Simulation summary

ordered AlAs0.5P0.5 (space group No. 156) / DFT-LDA / Debye temperature from elastic wave velocities 450.2 K